Computed values

We ran r2SCAN+SOC on CuAuIn<sub>4</sub> (I422) (remark: doubtful: it includes the strain energy of another functional's geometry) and found that its mixing enthalpy with respect to I4/mcm AuIn<sub>2</sub> and I4/mcm CuIn<sub>2</sub> is -5.355 meV/atom.